Calculated properties

crystal; symmetry; method; calculated energy gap of a single layer in vacuum [eV]
AuSBr; P21/c, No. 14; r2SCAN+D4; 0.99